[r2SCAN+rVV10] C₁₂H₁₇NS₂ (space group P2₁): electric field gradient V_zz at N = -10.0 ×10²¹ V/m², electric field gradient asymmetry η at the nitrogen nucleus = 0.31, N quadrupolar coupling magnitude = 4.96 MHz, highest pure quadrupole resonance frequency of nitrogen = 4.10 MHz
[r2SCAN meta-GGA] Co5 Hf1 Zr4 (space group P4/mmm): electric field gradient V_zz at Hf = 1.60 ×10²¹ V/m², electric field gradient asymmetry η at the hafnium nucleus = 0.00, Hf quadrupolar coupling magnitude = 130 MHz, highest pure quadrupole resonance frequency of hafnium = 27.9 MHz
[r2SCAN meta-GGA] Ga1 Li5 S4 (space group P2₁/m): electric field gradient V_zz at Ga = -0.96 ×10²¹ V/m², electric field gradient asymmetry η at the gallium nucleus = 0.37, Ga quadrupolar coupling magnitude = 3.95 MHz, highest pure quadrupole resonance frequency of gallium = 2.02 MHz
[r2SCAN meta-GGA] Al9 Ru2 (space group P2₁/c): electric field gradient V_zz at Ru = -2.13 ×10²¹ V/m², electric field gradient asymmetry η at the ruthenium nucleus = 0.42, Ru quadrupolar coupling magnitude = 23.6 MHz, highest pure quadrupole resonance frequency of ruthenium = 6.87 MHz
[r2SCAN meta-GGA] Mg1 Ni4 Sn1 (space group F4̄3m): electric field gradient V_zz at Mg = 0.00 ×10²¹ V/m², electric field gradient V_zz at Ni = -4.25 ×10²¹ V/m², electric field gradient asymmetry η at the nickel nucleus = 0.00, Ni quadrupolar coupling magnitude = 16.7 MHz, highest pure quadrupole resonance frequency of nickel = 8.33 MHz, electric field gradient V_zz at Sn = 0.00 ×10²¹ V/m²
[r2SCAN meta-GGA] Rh2 Si3 Y3 (space group Cmcm): electric field gradient V_zz at Rh = 4.98 ×10²¹ V/m², electric field gradient asymmetry η at the rhodium nucleus = 0.79
[r2SCAN meta-GGA] Li2MnGeSe4 (space group Pc): electric field gradient V_zz at Mn = -1.12 ×10²¹ V/m², electric field gradient asymmetry η at the manganese nucleus = 0.62, Mn quadrupolar coupling magnitude = 8.96 MHz, highest pure quadrupole resonance frequency of manganese = 2.53 MHz, electric field gradient V_zz at Ge = 0.60 ×10²¹ V/m², electric field gradient asymmetry η at the germanium nucleus = 0.19
[r2SCAN meta-GGA] Mg2 S4 Zr1 (space group P4₁22): electric field gradient V_zz at Zr = -0.71 ×10²¹ V/m², electric field gradient asymmetry η at the zirconium nucleus = 0.63, Zr quadrupolar coupling magnitude = 3.02 MHz, highest pure quadrupole resonance frequency of zirconium = 0.848 MHz
[r2SCAN meta-GGA] Ni1 Rh1 Sc1 Si3 (space group I4/mmm): electric field gradient V_zz at Sc = -0.40 ×10²¹ V/m², electric field gradient asymmetry η at the scandium nucleus = 0.00, Sc quadrupolar coupling magnitude = 2.11 MHz, highest pure quadrupole resonance frequency of scandium = 0.453 MHz, electric field gradient V_zz at Ni = -2.95 ×10²¹ V/m², electric field gradient asymmetry η at the nickel nucleus = 0.00
[r2SCAN+rVV10] Br6 Eu1 Fr2 Na1 (space group Fm3̄m): electric field gradient V_zz at Br = 8.65 ×10²¹ V/m², electric field gradient asymmetry η at the bromine nucleus = 0.24, Br quadrupolar coupling magnitude = 64.6 MHz, highest pure quadrupole resonance frequency of bromine = 32.6 MHz
[r2SCAN+rVV10] Ag3 As2 Na2 Rb1 (space group R3̄m): electric field gradient V_zz at Rb = -0.29 ×10²¹ V/m², electric field gradient asymmetry η at the rubidium nucleus = 0.00, Rb quadrupolar coupling magnitude = 0.922 MHz, highest pure quadrupole resonance frequency of rubidium = 0.461 MHz, electric field gradient V_zz at Na = 0.194 ×10²¹ V/m², electric field gradient asymmetry η at the sodium nucleus = 0.00
[r2SCAN+rVV10] Ba6RhN2 (space group C2/m): electric field gradient V_zz at Rh = 3.26 ×10²¹ V/m², electric field gradient asymmetry η at the rhodium nucleus = 0.85, electric field gradient V_zz at N = -0.61 ×10²¹ V/m², electric field gradient asymmetry η at the nitrogen nucleus = 0.22, N quadrupolar coupling magnitude = 0.301 MHz, highest pure quadrupole resonance frequency of nitrogen = 0.242 MHz
[r2SCAN meta-GGA] NASICON-type NaSn₂(PO₄)₃ (space group R3̄c): electric field gradient V_zz at Na = -0.93 ×10²¹ V/m², electric field gradient asymmetry η at the sodium nucleus = 0.00, Na quadrupolar coupling magnitude = 2.34 MHz, highest pure quadrupole resonance frequency of sodium = 1.17 MHz, electric field gradient V_zz at Sn = -0.30 ×10²¹ V/m², electric field gradient asymmetry η at the tin nucleus = 0.00
[r2SCAN meta-GGA] In3 Rh3 Sn1 (space group R3̄m): electric field gradient V_zz at Rh = 3.29 ×10²¹ V/m², electric field gradient asymmetry η at the rhodium nucleus = 0.32, electric field gradient V_zz at In = 15.7 ×10²¹ V/m², electric field gradient asymmetry η at the indium nucleus = 0.29, In quadrupolar coupling magnitude = 292 MHz, highest pure quadrupole resonance frequency of indium = 48.4 MHz
[r2SCAN+rVV10] Ag1 Cs2 Li1 Se2 (space group Ibam): electric field gradient V_zz at Cs = 0.91 ×10²¹ V/m², electric field gradient asymmetry η at the cesium nucleus = 0.81, Cs quadrupolar coupling magnitude = 0.075 MHz, highest pure quadrupole resonance frequency of cesium = 0.015 MHz, electric field gradient V_zz at Li = 0.057 ×10²¹ V/m², electric field gradient asymmetry η at the lithium nucleus = 0.49
[r2SCAN meta-GGA] Cr1 P1 Ti1 (space group P6̄2m): electric field gradient V_zz at Ti = 2.28 ×10²¹ V/m², electric field gradient asymmetry η at the titanium nucleus = 0.73, Ti quadrupolar coupling magnitude = 13.6 MHz, highest pure quadrupole resonance frequency of titanium = 2.76 MHz, electric field gradient V_zz at Cr = 2.99 ×10²¹ V/m², electric field gradient asymmetry η at the chromium nucleus = 0.13